Calculated properties

crystal  case  method  Wiberg bond order between the central Si and the leaving N  central Si atomic charge (IAO) [e]  charge of the departing N atom in the intrinsic atomic orbital basis [e]
third transition state in the aqueous cleavage of the Si-N bond of SiF3-NH2 (a cluster model of silicon nitride) by water  3 further explicit waters, in pure water, associative path; at this point: 2 H transfers  ωB97M-V/SMD//B3LYP-D4  0.71  1.97  -1.00